Formula & System & Method & Remark & Result \\
\hline
interstitially incorporated O$_{2}$ molecule in amorphous-phase Ga$_{2}$O$_{3}$ & adjacent to a void, where the charge 0 state is a triplet O$_{2}$ molecule with no metal bound to either O, Fermi energy at the conduction band edge, relative to gaseous O$_{2}$ & DD-PBE0 & a learned potential made the glass; not checked against measurements, and a related check on crystals missed; without dispersion; one site in one model & formation energy (charge 0) 0.13 eV; formation energy (charge -1) -0.58 eV; formation energy (charge -2) -1.93 eV \\
bare (110)-oriented tungsten surface & ordered monolayer of the amine C4H11N (R-NH2 → RNH2*, R = butyl) & BEEF-vdW on rev-vdW-DF2 geometries & this kind of calculation missed its lab check & packing density with the lowest energy per molecule (out of 3.54, 4.04 and 4.72) 3.54 molecules/nm² \\
F⁻ attack on a SiF$_{3}$-OSi(OSiH$_{3}$)$_{3}$ cluster representing SiO$_{2}$ with Si–O bond rupture in aqueous medium & 3 additional explicit water molecules, 1 M etchant, associative pathway, not the lowest path found & ωB97M-V/C-PCM//B3LYP-D4 & this method missed its lab check; rough, as a constrained structure stands in for a saddle & Gibbs energy barrier at 25 °C (largest rise from the reactants or any minimum reached first) 43.1 kJ/mol \\
Si(100)-(2×1), with one OH and one H on each dimer, and every OH on the same side of the row & band of the O-H stretch of hydrogen-bonded OH bonded to Si (one mode per cell) at the reacting site after the step O-H* + Hf(NEtMe)4 → O-Hf(NEtMe)3* + HNEtMe, 1.2 nm² cell & r2SCAN+rVV10 & not checked against measurements; this method's intensities are noisy on Si and Ge, and weak ones by twofold or more; the product may have lower forms & infrared intensity (per cell, field normal to the surface) 320 km/mol \\